Simulation summary

triply charged cation [Ga(C₂H₆O₂)(H₂O)₄]³⁺ in water, octahedral, singlet, ligand bound by 2 alcohol OH, protonated at coordinated alcohol O ×2; ligand, in any protonation state: ethylene glycol by B3LYP-D4/C-PCM with 12 explicit outer waters => mean bond length from Ga to the ligand's alcohol OH 2.018 Å, mean bond length from Ga to water 1.988 Å, number of hydrogen bonds donated to the outer waters 10, number of hydrogen bonds accepted from the outer waters 1